Simulation summary

Na3CuCl4 (P-43m), in the Na3CuBr4 lattice
functional: PW91
computed band gap: 1.50 eV

YSc4AlN6 (P4mm), biaxially strained by -2% in the (001) plane
functional: MACE-MPA-0 (machine-learned potential)
energy relative to the unstrained cell: 7.445 meV/atom
mean in-plane stress, positive in tension: -5.961 GPa